Simulation summary

Task: estimate the DFT-HSE06 result for tetragonal InN3Sc2 (I4/mmm).
Answer: shear modulus (Hill average) 140.7 GPa, Young's modulus (Hill average) 344.2 GPa, elastic constant C11 419.9 GPa, elastic constant C12 75.12 GPa, elastic constant C13 132.4 GPa and elastic constant C33 346.2 GPa